r2SCAN+rVV10 run on Si36N22C28H54 model of a-SiCN:H at 39 at% H, reaction Si-C + H2S → Si-SH + H-C of one molecule with one Si-C bond, pre-reactive complex, single site picked for low TS energy, d(Si–C) = 1.92 Å, attacked Si coordination 2 N + 2 C, leaving C coordination 1 H + 3 Si, angles to the bond at C = 93°, 102°, 146° (remark: the glass is a bond-switching model) finished: Si···C separation of the attacked centre and the leaving atom = 1.93 Å, distance of the molecule's sulfur atom from the attacked silicon atom = 4.38 Å, internuclear distance r from the transferred H to the S of the attacking molecule = 1.34 Å, distance between the leaving C and the transferred H = 3.53 Å
r2SCAN+rVV10 run on clean Ru(0001), reaction Hf(NMe2)4 → C8H23HfN4* + H* (by C-H scission; Hf(NMe2)4 = tetrakis(dimethylamido)hafnium) at a full inhibitor layer of pivalic acid (bound by tBuCOOH → C5H9O2* + ½ H2; 3.8 per nm²), less one molecule per cell,, 1.57 nm² periodic slab model (remark: the inhibitors move aside, over an unknown barrier) finished: length of the reacting C–H bond in the transition-state structure = 1.76 Å, length of the reacting H–Ru bond in the transition-state structure = 1.75 Å, length of the reacting C–Ru bond in the transition-state structure = 2.64 Å
LC-ωPBE-D3(BJ)/SMD//B3LYP-D4 run on reaction of the SiO2 model cluster Si(OH)3-OSi(OH)3 with HF2⁻ and NH4⁺ in water that breaks the Si–O bond, reactants plus 3 explicit H2O, preformed etchant complex conc. 1 M, associative mechanism (remark: this method missed its lab check; in ωB97M-V/SMD it lies below a neighboring minimum, so is no barrier from that side) finished: ΔG(TS2, 2 H transfers) vs. separated reactants at 25 °C = 31.8 kJ/mol
ωB97M-V//ωB97X-D3(BJ) run on loss of H⁻ from InH2Br on gas-phase electron attachment to leave neutral InHBr (remark: not checked against measurements) finished: thermodynamic threshold (T = 0 K) = 2.18 eV
r2SCAN+rVV10 run on zincblende ZnO with 4.17% Ca cation substitution, fully relaxed, single Zn46Ca2O48 SQS (remark: not checked against measurements) finished: lattice parameter a = 4.563 Å
rev-vdW-DF2//r2SCAN+rVV10 run on clean (100) surface of TiN, reaction Mo(MeCp)(CO)2(NO) → O* + C8H7MoNO2* (Mo(MeCp)(CO)2(NO) = dicarbonyl(methylcyclopentadienyl)(nitrosyl)molybdenum) at a full inhibitor layer of bis(dimethylamino)dimethylsilane (bound by SiMe2(NMe2)2 → SiC4H12N* + C2H6N*; 1.1 per nm²), 1.78 nm² periodic slab model (remark: not checked against measurements) finished: ΔE_rxn (separated reactants → adsorbed products) = -2.19 eV
r2SCAN + dilute-defect thermodynamics run on Ni2Si (space group Pnma), Ni on Si's site (remark: not checked against measurements) finished: effective E_f of the defect in stoichiometric material at low T = 0.89 eV
r2SCAN on r2SCAN+rVV10 geometries run on amorphous SiBCN with 8 at.% H (Si28B24N54C8H10 model), reaction Si-C + NH3 → Si-NH2 + H-C of one molecule with one Si-C bond, at one 1.77 Å bond picked for a low transition state and for a low product, with the attacked Si bonded to 2 N and 1 C, and the leaving C to 1 B and 2 Si at angles of 110° and 117° to the bond (remark: barely checked against measurements; the glass is a bond-switching model; this glass's gap and easiest reactions may be those of defects; probably about 0.2 eV too low, to judge by coupled cluster on molecules; the attacked bond doesn't fully break) finished: transition-state energy relative to the gas-phase molecule and pristine glass = -0.20 eV, activation barrier ΔE‡ referenced to the molecule's most stable precursor state at the bond = 1.41 eV
DD-PBE0 on HSE06 geometries run on alpha-Al2O3 (space group R-3c), interstitial C, charge +1, spin 1/2, about C1 symmetry, nucleus: O with 1 C at 1.37 Å and 3 Al at 1.85 to 2.02 Å, 1.37 Å from the atom with the most spin (remark: this charge is never the stable one) finished: isotropic part of the ¹⁷O hyperfine tensor = -6.88 MHz, anisotropic ¹⁷O hyperfine coupling constant b (A∥ = a + 2b) = -13.8 MHz, electric quadrupole interaction constant eQV_zz/h of O-17 = -5.85 MHz, N↑ − N↓ in the atom's Voronoi cell = 0.069 electrons
harmonic transition-state theory on r2SCAN+rVV10//rev-vdW-DF2 run on dissociation of adsorbed CH3NC(CH3)NCH2 into adsorbed CH3NC(CH3)NCH and H on Ir(111) (remark: the same calculation in rev-vdW-DF2 missed its lab check on barriers) finished: log10 of the forward rate constant in s⁻¹ at 200 °C = 5.8, log10 of the forward rate constant in s⁻¹ at 300 °C = 7.0, log10 of the forward rate constant in s⁻¹ at 400 °C = 7.9, log10 of the backward rate constant in site⁻¹ s⁻¹ at 300 °C and unit coverages = 6.1, log10 of the reaction probability per incident gas molecule at 300 °C = 0.0
r2SCAN meta-GGA run on Cu (copper) (space group Fm-3m), decohesion at a (111) layer of iridium atoms substituting for copper, iridium sheet concentration 4.52/nm², equivalent to 1 in every 4 primitive planar cells, neutral supercell, to be split at an interlayer distance of 2.06 Å, Ir in the still intact crystal finished: q_Bader(Ir) = -0.68 e, d_min(Ir-Cu) = 2.527 Å, out-of-plane expansion at the sheet = 0.08 Å
B3LYP-D4/C-PCM with no outer waters run on C4H2O4²⁻ in water, singlet; ligand, in any protonation state: maleate finished: zero point energy EZP = 148.7 kJ/mol